| crystal | space group | system | functional | remark | result |
|---|---|---|---|---|---|
| OH-terminated m-ZrO₂(001) (7.5 bridging OH nm⁻²) | - | Ta atom (in C12H29N3Ta; bonded to 3 N, and to 3 O of the surface) of the adsorbed product of the step O-H* + Ta(NtBu)(NEt2)3 → O-Ta(NtBu)(NEt2)2* + HNEt2, coverage 0.93 per nm² | r2SCAN on r2SCAN+rVV10 geometries | the product may have lower forms | Bader charge of Ta (ground state) 2.55 e; Bader charge of Ta (with the core hole, counting its charge) 2.36 e; adsorbate's gain of Bader electrons with the core hole (which overstates the charge transfer) 0.30 |
| NbSi2 | P6222 | free-standing 0.87 nm diameter [0001] nanowire, 27 atoms per repeat, as Nb9Si18 | r²SCAN | - | share of the bulk's bonds lost in the ideal cut (bonds of up to 3.14 Å) 30 %; share of undercoordinated atoms in the ideal cut 81 % |
| Ar diffusion along the coincidence interface of Rh(111) with Al-terminated α-Al2O3(0001) | - | matched at 3:1 surface cells, rotated by 30°, Al2O3 strained by -2.2% and -2.2% | PBEsol | the same calculation in r2SCAN missed its lab check; an idealized interface; the cell's two interfaces act on each other across the thin layer | activation energy including any defect formation (along [-101]) 2.51 eV; activation energy including any defect formation (along [1-21]) 2.51 eV; activation energy in the easiest direction minus the bulk's -0.59 eV; activation energy in the easiest direction minus the bulk's, plus the segregation energy -3.29 eV |
| bare α-Al2O3(1-102) | - | ordered monolayer of the thiol C12H26S (R-SH → RS* + H*, R = dodecyl, H* on a surface anion), 4.11 molecules per nm², 1 per cell | optB88-vdW on rev-vdW-DF2 geometries | this kind of calculation missed its lab check; such changes were mostly too negative | change in work function on coating (the step in the vacuum level, with no band bending) 0.25 eV |
| H₂* → 2 H* on Si-terminated tetragonal WSi₂(112) with 9.6 Cl atoms per nm² preadsorbed | - | 1.24 nm² cell | r2SCAN+rVV10//rev-vdW-DF2 | the same calculation in rev-vdW-DF2 missed its lab check on clean surfaces' barriers; a stray imaginary mode, so a lower structure may lie near; the surface itself rearranges; the layer rearranges into a lower form than its reference; the barrier may be far too high, as the path may not begin at the reactant's lowest pose; the saddle has no imaginary mode on a rigid slab; counts from the reactant's rearranged layer; the search may have missed a lower arrangement of the layer; may include a further rebuilding of the surface; DFT didn't follow the whole path | activation barrier from the adsorbed reactant 0.58 eV |
| N_O near the Al₂O₃/Al₀.₂₅Ga₀.₇₅N(0001) interface | - | 1.7 Å into the amorphous Al2O3 from interface 2, the N face, (000-1), of Al0.25Ga0.75N against Al2O3, at a site bonded to 3 Al | HISS | one site in one model; shallow levels aren't counted; includes a wider rearrangement of the stack; the defect moves or rebonds away from this site | stable charge with the Fermi level at the VBM of Al0.25Ga0.75N 3 e; stable charge with the Fermi level at the CBM of Al0.25Ga0.75N -1 e |
| gaseous ZrI | - | name: zirconium monoiodide | binary-encounter-Bethe (BEB) theory on G0W0 levels//ωB97X-D3(BJ) | not checked against measurements; a ground state's spin is unsure | electron-impact ionization rate coefficient (Maxwellian electrons, kT = 2 eV) 2.3e-15 m³/s; electron-impact ionization rate coefficient (Maxwellian electrons, kT = 3 eV) 1.1e-14 m³/s; electron-impact ionization rate coefficient (Maxwellian electrons, kT = 5 eV) 4.4e-14 m³/s; electron-impact ionization rate coefficient (Maxwellian electrons, kT = 10 eV) 1.5e-13 m³/s |
| rutile TiO₂ | P4₂/mnm | nearest-neighbor Ga_Ti–V_O pair, charge 0, spin 1/2, about C1 symmetry, nucleus: O with 3 Ti at 1.86 to 2.01 Å, 2.01 Å from the atom with the most spin | HSE06 | the defect's images may have set the spin's place | isotropic ¹⁷O hyperfine coupling a 6.36 MHz; axial ¹⁷O hyperfine coupling b (A∥ = a + 2b) -2.82 MHz; net spin on the atom (in its Voronoi cell) 0.014 electrons; net s spin on the atom (in its PAW sphere) -0.001 electrons; net p spin on the atom (in its PAW sphere) -0.009 electrons |